Computed values

amorphous SiO2 with 4.1 OH per nm², tris(dimethylamino)silane adsorbed on a full inhibitor layer of (dimethylamino)trimethylsilane (bound by SiMe3(NMe2) + H* → SiC3H9* + C2H7N; 2.8 per nm²), 1.45 nm² cell, gas at 10 Pa / transition-state theory on rev-vdW-DF2//r²SCAN+rVV10 (remark: not checked against measurements; one patch of a glass that a learned potential made; the slab has a lower form; with estimated vibrations) / log10 of the equilibrium fractional coverage by the intact molecule at 250 °C, ignoring reactions -9.8
bare (111) face of copper, 1-hexene adsorbed, 0.88 nm² slab cell, gas phase at 10 Pa / transition-state theory on optB88-vdW//r²SCAN+rVV10 (remark: not checked against measurements) / log10 of the equilibrium fractional coverage by the intact molecule at 250 °C, ignoring reactions -6.4